Computed values

At the r2SCAN meta-GGA level, PuS2O9 [P-1] shows an energy of formation of -1.8 eV per atom.

At the r2SCAN+rVV10 level, SnAgNaI$_4$ [Imma] shows an energy of formation of -0.7 eV per atom.